Compound  System  Functional  Remark  Result
amorphous Ga-Zn-O (Ga:Zn = 1:5) containing one interstitial O2 molecule  at a site beside a void where it rests at charge 0 as a triplet O2 molecule, with O bonded to Zn at 2.29 Å, and O bonded to Zn at 2.44 Å, Fermi level at the conduction band minimum, against O2 gas  HSE06 (relaxed in HSE06)  a learned potential made the glass; not checked against measurements, and a related check on crystals missed; without dispersion; one site in one model; includes a lasting rearrangement of the glass  E^f (q = -2) -0.26 eV
single N-for-O substitution in an amorphous oxide with cation composition In:Ga:Zn = 3:1:2  O site, d(In–O) = 2.03, 2.05, 2.08 Å in the defect-free cell, E_F = E_CBM, chemical potentials from ½N2 and ½O2  r²SCAN  a learned potential made the glass; not checked against measurements, and a related check on crystals missed; one site in one model; in a larger cell the conduction band may take its electrons  E^f (q = -1) 4.76 eV